DFT results

rev-vdW-DF2 gives a 2D sheet of B2CSe (No. 160) (2 ML) (remark: doubtful) an electron affinity (EA) of 3.62 eV.

DFT (PBE) gives Ru9Hg3BC2 (No. 164) an E_form of 0.37 eV atom⁻¹.

HSE06@PBE predicts that a sheet of GeBiSbTe4 (P21/m) (1 layer) has an ionization potential (IP) of 5.17 eV.

DFT (PBEsol) gives the (110) surface of chalcopyrite CuGaSe2 (No. 122) (7.9 Å thick) an electron affinity (EA) of 4.07 eV. As measured, CuGaSe2 (I-42d) has an electron affinity of 4 eV.

DFT (r2SCAN) predicts that the (100) surface of YCuAs2 (No. 129) (7.7 Å thick) has an E_surf of 1.13 J/m².

PBE+D3(BJ) gives an antimony dopant on a sulfur site (site 1 of 3) in TiSnS3Se (No. 156) (+1.6% biaxial strain in the (0001) plane, 1/12 doping) an a of 3.615 angstrom, a c of 11.60 angstrom, an average distance from the dopant site to its 3 nearest neighbors of 2.939 angstrom and a relative change in volume per atom of 1.427 %.

PBE+D3(BJ) predicts that a zinc dopant on an aluminum site in AlBNP (No. 156) (1 in every 9 substituted) has a maximum spin magnetic moment on a single atom of 0.166 μ_B.

DFT (PBEsol) predicts that 1T-NiTe2 (No. 164) has an a of 3.828 angstrom, a c of 5.149 angstrom, a density of 7.979 g/cc, a mean nearest-neighbor separation of 2.564 angstrom and a minimum distance between any two atoms of 2.564 angstrom. In experiments on NiTe2 (P-3m1), a = 3.861, c = 5.297 Å (CdI2 type) and the density is 7.72 g/cm³ (directly measured).

DFT (PBE) gives a neutral Se vacancy (3-fold site) in Sb2SeTe2 (P1) (30-atom cell) a mean outward relaxation of the nearest neighbours around the defect of -0.066 angstrom and a maximum change in position of a host atom of 0.324 angstrom.

DFT (PBEsol) predicts that a 2D sheet of WTe2 (biaxially strained in-plane by +1%) has an electron affinity (EA) of 3.67 eV.

DFT-LDA gives a neutral nitrogen vacancy (next to 6 Hf) in ordered Hf0.75Zr0.25N (No. 221) (32 atoms per supercell, pure elements as reference) (remark: doubtful: it includes the strain energy of another functional's geometry) a defect formation energy of 4.27 eV.

WC gives WC-type NbN an electronic density of states near the Fermi level (within about 0.2 eV) of 0.117 states/eV per atom.

SevenNet-l3i5 (machine-learned potential) gives BaSr5GaBiO2 (No. 123) a mean atomic volume of 29.1 Å3/atom.

PBE+D3(BJ) gives a neutral Ga-on-Te antisite (site 1 of 2) in Ga2TeSe (P3m1) (32-atom cell) a mean outward relaxation of the nearest neighbours around the defect of 0.030 angstrom and a maximum change in position of a host atom of 0.085 angstrom.

DFT (r2SCAN) predicts that a 2D sheet of PbICl (remark: doubtful: the cell and its end members may not have kept one structure) has an E_mix (reference: PbI2 and PbCl2 sheets of the same type) of 3.807 meV per atom.

TPSS gives Hf2Al (I4/mcm) a calculated band-gap energy of 0.00 eV.